DFT results

At the r2SCAN meta-GGA level, polar Pca2₁ Hf0.5Zr0.5O2 with cation-site Sc and anion-site F fractions of 3.12% and 1.56% respectively (stress-free, single Zr16Hf15ScO63F special quasirandom structure, collective polarization reversal through the Pbcm intermediate with oxygen crossing the cation planes) (remark: not checked against measurements) shows a switching barrier of 156.1 meV per formula unit, an energy of the reversed state relative to the start, with the dopants left in place of 0.5 meV per formula unit and a spontaneous polarization (half the charge switched along c) of 67.5 μC/cm².